First-principles data

With r²SCAN+D4, we obtain for Cu2Au2SiSe4 (I222) a bulk modulus of 31 GPa.

With DFT (r2SCAN), we obtain for Li3CaHf12N16 (Im-3m) a bulk modulus of 251 GPa.

Calculations on HgSbO₃ (P4₁2₁2) with DFT (r2SCAN) yield a bulk modulus of 130 GPa.

With r²SCAN+rVV10, we obtain for Y₄CoSc₃W₄O₂₄ (Cc) a bulk modulus of 175 GPa.

With DFT (r2SCAN), we obtain for Fe₄Ni₆Pt₃ (I4̄3m) a bulk modulus of 207 GPa.

Calculations on PtIrO₂ (R3̄m) with DFT (r2SCAN) yield a bulk modulus of 229 GPa.

Calculations on HgMo₂Te₄ (R3̄m) with r²SCAN+rVV10 yield a bulk modulus of 37 GPa.

Calculations on Lu₃AsSeS (Imm2) with r²SCAN+rVV10 yield a bulk modulus of 97 GPa.